Formula	Case	Method	Remark	Electric quadrupole coupling constant C_Q of the O-17 nucleus [MHz]
amorphous form of InGaZnO4	O atom (bonded to 2 In, 1 Ga and 1 Zn; 3.44 Å from the defect) at an O vacancy holding one H (charge +1; as H on metal; the missing O was bonded to 2 Ga and 1 Zn; nearest metals Ga at 1.9 Å, Zn at 2.4 Å, Ga at 2.9 Å, Ga at 3.0 Å and In at 3.5 Å)	LAK on r²SCAN geometries	such values missed their lab check; a learned potential made the glass	3.09